Relaxed structures from a DFT study of an ordered monolayer of the thiol C18H38S (R-SH → RS* + ½ H2, R = octadecyl) on bare Ta(110)

They can include metastable forms, forms that only their symmetry keeps from distorting, and reference structures, such as a clean host or a free molecule. Many lattices were held, and may come from another functional. Learned potentials proposed many of the starting structures, and made any amorphous part.

A slab (36 C, 74 H, 2 S and 28 Ta atoms), relaxed in rev-vdW-DF2 with the first 14 atoms held:
140
Lattice="8.5572 8.0679 0 -3.8032 2.6893 0 0 0 48" pbc="T T F"
Ta -1.902 1.345 1
Ta 0.951 1.345 1
Ta 0 4.034 1
Ta 2.852 4.034 1
Ta 1.902 6.723 1
Ta 4.754 6.723 1
Ta 3.803 9.412 1
Ta 0 0 3.329
Ta -0.951 2.689 3.329
Ta 1.902 2.689 3.329
Ta 0.951 5.379 3.329
Ta 3.803 5.379 3.329
Ta 2.852 8.068 3.329
Ta 5.705 8.068 3.329
Ta -0.002 4.034 5.55
Ta 4.742 6.695 5.638
Ta 3.816 9.431 5.648
Ta 0.931 1.324 5.658
Ta 2.871 4.052 5.659
Ta 1.912 6.723 5.679
Ta 6.648 9.41 5.677
Ta 1.9 2.684 7.838
Ta -0.874 2.808 7.889
Ta 0.878 5.267 7.881
Ta 5.639 7.97 7.926
Ta 2.915 8.139 7.952
Ta 3.829 5.364 8.064
Ta 8.532 8.073 8.075
S -1.95 1.431 9.551
S 2.016 6.548 9.603
H 2.834 4.147 11.012
H 1.099 4.267 11.268
H 7.251 7.363 11.332
C -1.865 1.366 11.408
C 2.144 6.147 11.429
H 5.527 7.633 11.545
C 2.07 4.643 11.646
H -0.879 1.787 11.67
H -2.656 2.041 11.778
H 3.108 6.575 11.75
H 1.323 6.689 11.927
C 6.521 8.001 11.87
H -0.855 4.914 12.666
H 1.213 2.347 12.971
C 2.268 4.236 13.109
H 3.496 8.448 13.149
C 2.199 2.719 13.316
H 5.567 5.966 13.429
C 6.688 7.811 13.376
H 3.248 4.607 13.471
H 1.508 4.728 13.747
C 6.564 6.335 13.746
H 7.678 8.192 13.696
H 5.936 8.408 13.929
H -0.682 2.981 14.384
H -2.42 3.095 14.691
C 2.422 2.307 14.773
H 3.625 6.681 14.883
C -1.436 3.487 15.019
H -0.399 5.382 15.113
H 1.89 6.836 15.177
C 2.967 8.711 15.223
H 1.669 2.807 15.414
C 2.879 7.213 15.507
H 3.955 9.091 15.549
H 6.02 6.563 15.832
H -0.507 1.092 16.144
C -1.203 3.116 16.486
H 6.316 9.283 16.459
H 3.77 4.824 16.598
C -1.256 1.615 16.772
H -0.219 3.513 16.809
H 2.034 4.963 16.899
C 3.096 6.847 16.972
H -1.953 3.634 17.116
C 3.022 5.344 17.23
H 4.082 7.228 17.304
H 2.346 7.367 17.599
H 4.425 10 17.914
C -1.015 1.27 18.243
H 6.495 7.444 18.232
H 0.12 5.637 18.329
C 7.483 7.84 18.541
H -0.027 1.667 18.554
H 2.188 3.086 18.64
C 3.246 4.973 18.693
H -1.76 1.799 18.87
C 3.177 3.471 18.96
H 4.233 5.358 19.02
H 2.499 5.493 19.323
H 4.597 8.154 19.673
C 7.725 7.495 20.012
H 2.864 8.296 19.988
H 0.282 3.776 20.08
C 3.854 8.684 20.302
H 4.912 10.574 20.323
H -1.451 3.918 20.399
C -0.392 5.804 20.426
H 6.983 8.025 20.64
C -0.46 4.305 20.71
H 0.597 6.192 20.744
H 2.668 3.642 21.056
H 4.751 6.296 21.428
H 3.018 6.451 21.742
H 0.444 1.928 21.845
C 4.091 8.332 21.77
C 4.011 6.831 22.056
H 5.083 8.713 22.085
H -1.287 2.08 22.164
C -0.22 3.961 22.179
H 3.351 8.865 22.399
C -0.294 2.465 22.473
H 0.772 4.348 22.488
H -0.959 4.497 22.806
H 1.076 7.125 23.202
H 3.149 4.616 23.513
C 4.245 6.482 23.526
H -3.223 2.769 23.604
C 4.147 4.987 23.824
H 5.242 6.853 23.836
C -0.056 2.122 23.943
H 7.411 8.323 23.931
C -0.148 0.625 24.237
H 3.513 7.029 24.152
H 0.941 2.497 24.25
H -0.788 2.665 24.571
H 1.168 5.256 24.993
C 4.375 4.646 25.298
H -0.561 5.471 25.34
H 5.438 8.955 25.373
C 0.448 5.84 25.59
H 1.574 7.693 25.601
C 0.093 0.273 25.704
H 3.71 9.169 25.728
H 3.652 5.208 25.917
H -2.704 3.314 26.003
C 4.721 9.532 25.98
H -0.624 0.83 26.335
H 0.633 5.615 26.653
H 4.908 9.293 27.039
